Computed values

TiGeO$_{4}$ in P6$_{3}$mc
functional: LDA
remark: doubtful: the cell and its end members may not have kept one structure
mixing energy relative to TiO$_{2}$ and GeO$_{2}$ in the P63/mmc structure: -53.08 meV per atom